DFT results

Compound	Symmetry	Case	Theory	Electronic density of states near the Fermi level (within about 0.2 eV) [states/eV per atom]
NbSn2S4Se2	Cm	freestanding sheet, 1 layer thick	LDA	0.205